Calculated properties

r2SCAN+rVV10 predicts that Ga2Te (P-3m1) has a formation energy from the elements of -0.10 eV atom⁻¹.
DFT-r2SCAN gives Mn5PdPt4 (C2/m) a formation energy from the elements of -0.72 eV atom⁻¹.
r2SCAN+rVV10 gives IrSiTe (P2/m) (no spin) a formation energy from the elements of -0.45 eV atom⁻¹.
DFT-r2SCAN predicts that LiMn₂Hg (Fm3̄m, no. 225) has a formation energy from the elements of -0.04 eV atom⁻¹.